| formula | symmetry | method | result |
|---|---|---|---|
| K4CdV5O15Cl | P4, no. 75 | r2SCAN | elastic constant (C11) 99.5 GPa; elastic constant (C12) 43.1 GPa; elastic constant (C13) 19.7 GPa; elastic constant (C33) 37.0 GPa; elastic constant (C44) 13.7 GPa; elastic constant (C66) 29.0 GPa |
| Cu2CdGeTeS3 | Cm, no. 8 | r2SCAN | elastic constant (C44) 36.3 GPa; elastic constant (C55) 37.1 GPa; elastic constant (C66) 17.0 GPa; elastic constant (C15) -0.1 GPa; elastic constant (C25) 0.3 GPa; elastic constant (C35) 0.9 GPa |
| Ho3CuSnS7 | P6_3, no. 173 | r2SCAN | elastic constant (C11) 119 GPa; elastic constant (C12) 43.7 GPa; elastic constant (C13) 49.2 GPa; elastic constant (C33) 85.0 GPa; elastic constant (C44) 31.7 GPa |
| HgCd2Te3 | Cmc2_1, no. 36 | r2SCAN+rVV10 and r2SCAN | elastic constant (C44) 10.9 GPa; elastic constant (C55) 10.8 GPa; elastic constant (C66) 12.0 GPa |
| Sr3ZrV2O9 | C2, no. 5 | r2SCAN+U and HSE06 | elastic constant (C11) 297 GPa; elastic constant (C12) 94.9 GPa; elastic constant (C13) 100 GPa; elastic constant (C22) 298 GPa; elastic constant (C23) 103 GPa; elastic constant (C33) 291 GPa |
| MgGaAlSe4 | I-4 | r2SCAN+rVV10 and r2SCAN | elastic constant (C16) 1.6 GPa |
| Sr2Ti6O11N2 | Cm, no. 8 | r2SCAN | elastic constant (C11) 181 GPa; elastic constant (C12) 114 GPa; elastic constant (C13) 86.8 GPa; elastic constant (C22) 307 GPa; elastic constant (C23) 108 GPa; elastic constant (C33) 246 GPa |
| Ba2SnSb2 | Cmc2_1, no. 36 | r2SCAN+rVV10 and r2SCAN | elastic constant (C44) 13.7 GPa; elastic constant (C55) 17.4 GPa; elastic constant (C66) 16.8 GPa |
| Mn(IO3)2 (manganese(II) iodate) | P2_1, no. 4 | r2SCAN and HSE06 | elastic constant (C11) 87.6 GPa; elastic constant (C12) 21.3 GPa; elastic constant (C13) 27.8 GPa; elastic constant (C22) 23.4 GPa; elastic constant (C23) 27.5 GPa; elastic constant (C33) 92.4 GPa |
| Ag2B2Se3S | C2, no. 5 | r2SCAN | elastic constant (C11) 93.9 GPa; elastic constant (C12) 60.2 GPa; elastic constant (C13) 62.6 GPa; elastic constant (C22) 132 GPa; elastic constant (C23) 74.2 GPa; elastic constant (C33) 132 GPa |
| YTiSi2O7 | C2 | r2SCAN+U and HSE06 | elastic constant (C11) 334 GPa; elastic constant (C12) 106 GPa; elastic constant (C13) 125 GPa; elastic constant (C22) 205 GPa; elastic constant (C23) 124 GPa; elastic constant (C33) 218 GPa |
| BaAg2HfSe4 | I222, no. 23 | r2SCAN+rVV10 and r2SCAN | elastic constant (C11) 72.5 GPa; elastic constant (C12) 33.4 GPa; elastic constant (C13) 27.9 GPa; elastic constant (C22) 47.5 GPa; elastic constant (C23) 23.8 GPa; elastic constant (C33) 52.8 GPa |
| GaP3O9 | Cc | r2SCAN | elastic constant (C44) 47.9 GPa; elastic constant (C55) 56.3 GPa; elastic constant (C66) 68.3 GPa; elastic constant (C15) -15.5 GPa; elastic constant (C25) -5.7 GPa; elastic constant (C35) -5.7 GPa |
| Ca3Ru2O7 (bilayer calcium ruthenate) | Cmc2_1, no. 36 | PBEsol+U | elastic constant (C11) 195 GPa; elastic constant (C12) 149 GPa; elastic constant (C13) 112 GPa; elastic constant (C22) 235 GPa; elastic constant (C23) 108 GPa; elastic constant (C33) 270 GPa |
| low-temperature 2H-barium manganite | - | r2SCAN+U and HSE06 | elastic constant (C11) 154 GPa; elastic constant (C12) 58.0 GPa; elastic constant (C13) 13.0 GPa; elastic constant (C33) 200 GPa; elastic constant (C44) 13.8 GPa |
| Y2MnSnO6 | R3, no. 146 | r2SCAN+U and HSE06 | elastic constant (C11) 260 GPa; elastic constant (C12) 140 GPa; elastic constant (C13) 87.0 GPa; elastic constant (C33) 160 GPa; elastic constant (C44) 57.2 GPa; elastic constant (C14) 7.4 GPa |
| Rb5Fe3O6 | I-42d, no. 122 | r2SCAN+U and HSE06 | elastic constant (C11) 61.8 GPa; elastic constant (C12) 46.9 GPa; elastic constant (C13) 32.5 GPa; elastic constant (C33) 48.2 GPa; elastic constant (C44) 12.1 GPa; elastic constant (C66) 30.6 GPa |
| Cu2ZnSiTe3S | Cm | r2SCAN | elastic constant (C11) 104 GPa; elastic constant (C12) 28.9 GPa; elastic constant (C13) 50.6 GPa; elastic constant (C22) 112 GPa; elastic constant (C23) 49.9 GPa; elastic constant (C33) 87.2 GPa |
| Cd5(BO3)3Cl | Cm, no. 8 | r2SCAN | elastic constant (C46) 4.8 GPa |
| ZrV3O9 | Cc | r2SCAN+U and HSE06 | elastic constant (C44) 15.8 GPa; elastic constant (C55) 33.4 GPa; elastic constant (C66) 33.7 GPa; elastic constant (C15) -6.4 GPa; elastic constant (C25) 5.6 GPa; elastic constant (C35) 9.9 GPa |
| SrAg2SiSe2S2 | C2, no. 5 | r2SCAN | elastic constant (C11) 66.7 GPa; elastic constant (C12) 41.9 GPa; elastic constant (C13) 23.2 GPa; elastic constant (C22) 101 GPa; elastic constant (C23) 37.7 GPa; elastic constant (C33) 56.5 GPa |
| CdIn2Se4 | I-42m | r2SCAN+rVV10 and r2SCAN | elastic constant (C11) 50.4 GPa; elastic constant (C12) 36.9 GPa; elastic constant (C13) 26.1 GPa; elastic constant (C33) 44.0 GPa; elastic constant (C44) 21.5 GPa; elastic constant (C66) 31.8 GPa |
| Be2Ge2As3P | C2, no. 5 | r2SCAN | elastic constant (C44) 74.9 GPa; elastic constant (C55) 56.6 GPa; elastic constant (C66) 73.9 GPa; elastic constant (C15) -13.0 GPa; elastic constant (C25) -0.4 GPa; elastic constant (C35) 13.7 GPa |
| AuAsOS | P2_1, no. 4 | r2SCAN | elastic constant (C46) 1.8 GPa |
| Ag2CdSnSeS3 | Cm, no. 8 | r2SCAN+rVV10 and r2SCAN | elastic constant (C44) 18.1 GPa; elastic constant (C55) 14.8 GPa; elastic constant (C66) 6.1 GPa; elastic constant (C15) 0.6 GPa; elastic constant (C25) 1.6 GPa; elastic constant (C35) 1.5 GPa |
| BaCaAs2 | P-6m2 | r2SCAN+rVV10 and r2SCAN | elastic constant (C11) 77.7 GPa; elastic constant (C12) 34.0 GPa; elastic constant (C13) 22.9 GPa; elastic constant (C33) 82.7 GPa; elastic constant (C44) 29.2 GPa |
| GaCr3HfSe8 | R3m | r2SCAN and PBEsol+U | elastic constant (C11) 104 GPa; elastic constant (C12) 36.1 GPa; elastic constant (C13) 30.8 GPa; elastic constant (C33) 103 GPa; elastic constant (C44) 27.7 GPa; elastic constant (C14) 6.2 GPa |
| CrW2Se2S4 | R3m, no. 160 | PBEsol+U | elastic constant (C46) 0.7 GPa |
| CdBeTe2 | Pmc2_1, no. 26 | r2SCAN+rVV10 and r2SCAN | elastic constant (C44) 20.1 GPa; elastic constant (C55) 18.6 GPa; elastic constant (C66) 19.5 GPa |
| Ba2TiOF6 | Cc | r2SCAN | elastic constant (C11) 99.9 GPa; elastic constant (C12) 42.2 GPa; elastic constant (C13) 39.4 GPa; elastic constant (C22) 94.9 GPa; elastic constant (C23) 50.2 GPa; elastic constant (C33) 111 GPa |
| AgGa5S8 | P-42m, no. 111 | r2SCAN | elastic constant (C11) 74.0 GPa; elastic constant (C12) 47.9 GPa; elastic constant (C13) 28.0 GPa; elastic constant (C33) 56.5 GPa; elastic constant (C44) 21.3 GPa; elastic constant (C66) 51.4 GPa |
| AgAuAl2Te4 | I-4, no. 82 | r2SCAN+rVV10 and r2SCAN | elastic constant (C16) -0.4 GPa |